Computed values

| Compound | Space group | Case | Functional | Remark | Result |
|---|---|---|---|---|---|
| TaIrP | Pnma | - | PBEsol | - | density of states within about 0.4 eV of the Fermi level 0.639 states/eV per atom |
| orthorhombic RuPuB4 | Cmmm, no. 65 | - | TM | not the ground state | density of states within about 0.4 eV of the Fermi level 0.650 states/eV per atom; spin polarisation near the Fermi level 60.66 %; largest spin moment on one atom 4.484 μB |
| trigonal NbWSeTe3 | P3m1, no. 156 | +2.25% shear strain between [1-100] and [11-20] | LDA | - | density of states within about 0.4 eV of the Fermi level 0.492 states/eV per atom |
| Zr3TiCo4Ge4 | Pm | +0.8% uniaxial strain along [100] | PBEsol | - | density of states within about 0.4 eV of the Fermi level 0.741 states/eV per atom; energy relative to the unstrained cell 0.510 meV/atom; uniaxial stress, positive in tension 1.612 GPa |
| triclinic Pt2Ta3ZrGe4 | P-1, no. 2 | - | PBEsol | - | density of states within about 0.4 eV of the Fermi level 0.393 states/eV per atom; energy relative to the Cm order -10.76 meV/atom |
| LaZn3O4 | Pm-3n | - | HSE06 | - | density of states within about 0.4 eV of the Fermi level 0.151 states/eV per atom; shear modulus (Hill average) 46.18 GPa; Young's modulus (Hill average) 124.8 GPa; elastic constant C11 266.0 GPa; elastic constant C12 76.05 GPa; elastic constant C44 27.20 GPa |
| PuRu2Si2 | Fmmm | - | LDA | not the ground state | density of states within about 0.4 eV of the Fermi level 1.833 states/eV per atom; largest spin moment on one atom 4.664 μB |
| monoclinic Sc4H11F | Cm, no. 8 | - | r²SCAN-L | - | density of states within about 0.4 eV of the Fermi level 0.043 states/eV per atom |